formula	case	functional	remark	thermochemical threshold energy at 0 K [eV]
gas-phase dissociative ionization e⁻ + Zr(OMe)4(OH2) → Zr(OMe)4 + H2O⁺ + 2 e⁻	-	B2GP-PLYP-D3(BJ)//ωB97X-D3(BJ)	not checked against measurements	12.85
ionizing collision of an electron with a free SiCl$_{3}$(O$_{2}$CH) molecule producing SiCl$_{2}$(O$_{2}$CH) + Cl⁺ + 2e	-	B2GP-PLYP-D3(BJ)//ωB97X-D3(BJ)	not checked against measurements	17.58
GeF$_{4}$⁺ + PH$_{3}$ + 2e⁻ channel in electron ionization of gas-phase GeF$_{4}$(PH$_{3}$)	-	B2GP-PLYP-D3(BJ)//ωB97X-D3(BJ)	not checked against measurements	15.03
gas-phase dissociative attachment (e + Si$_{2}$H$_{5}$Cl → SiH$_{3}$ + SiH$_{2}$Cl⁻)	parent molecule: chlorodisilane	ωB97M-V//ωB97X-D3(BJ)	not checked against measurements	1.36
gas-phase dissociative electron attachment e⁻ + WOCl4(NCMe) → WCl4(NCMe) + O⁻	NCMe: acetonitrile	r2SCAN-D4//ωB97X-D3(BJ)	not checked against measurements	4.54
the gas-phase dissociative ionization e⁻ + CH2NHMe → MeN=CH2 + H⁺ + 2 e⁻	parent molecule: methylaminomethyl radical	ωB97M-V//ωB97X-D3(BJ)	not checked against measurements	14.96
polar dissociation of an isolated RuOCl$_{2}$ molecule to RuOCl⁺ and Cl⁻ by electron impact	-	r2SCAN-D4//ωB97X-D3(BJ)	not checked against measurements; a ground state's spin is unsure	9.40
ionizing collision of an electron with a free WSCl$_{4}$ molecule producing WSCl$_{3}$ + Cl⁺ + 2e	-	B2GP-PLYP-D3(BJ)//ωB97X-D3(BJ)	not checked against measurements	15.99
dissociative electron attachment to gas-phase RhO(OH) yielding O⁻ and Rh(OH)	-	ωB97M-V//ωB97X-D3(BJ)	not checked against measurements; unsure, as CCSD(T) disagrees	2.39
the gas-phase dissociative ionization e⁻ + Ru(CO)4 → Ru(CO)3⁺ + CO + 2 e⁻	-	ωB97M-V//ωB97X-D3(BJ)	not checked against measurements; unsure, as CCSD(T) disagrees	8.77
the gas-phase ion-pair formation e⁻ + SnH3 → SnH2⁺ (as loosely held pieces) + H⁻ + e⁻	-	B2GP-PLYP-D3(BJ)//ωB97X-D3(BJ)	not checked against measurements	9.06
the gas-phase dissociative electron attachment e⁻ + TaCl4(OiPr) → TaCl4 + OiPr⁻	-	r2SCAN-D4//ωB97X-D3(BJ)	not checked against measurements	2.50
gas-phase dissociative electron attachment e⁻ + Y(OMe)2 → Y(OMe) + OCH3⁻	-	r2SCAN-D4//ωB97X-D3(BJ)	not checked against measurements	3.23
the gas-phase dissociative ionization e⁻ + TiCpF3 → TiCpF2⁺ + F + 2 e⁻	-	ωB97M-V//ωB97X-D3(BJ)	not checked against measurements	13.00
gas-phase dissociative ionization e⁻ + AlMeEt → AlMe⁺ + C2H5 + 2 e⁻	-	CCSD(T)//ωB97X-D3(BJ)	not checked against measurements	9.44
gas-phase dissociative ionization e⁻ + ZnMe(SiMe3) → Zn(SiMe3) + CH3⁺ + 2 e⁻	-	r2SCAN-D4//ωB97X-D3(BJ)	not checked against measurements	12.91